Computed values

freestanding Hf0.5Zr0.5O2 membrane with (011) faces and 8 cation layers, derived from the polar oIII polymorph (Pca2_1), polar axis: c, ordering: alternate Hf and Zr planes, adsorbate loading per face: 3 HCl per 37 Å² | r2SCAN+rVV10 (remark: not checked against measurements; it may have no barrier to the lower form; some molecules are loosely bound and turn easily; sensitive to the arrangement of H; only metastable; the k-mesh can miss a band edge) | electron affinity from the bulk CBM at the negative polar surface: 3.88 eV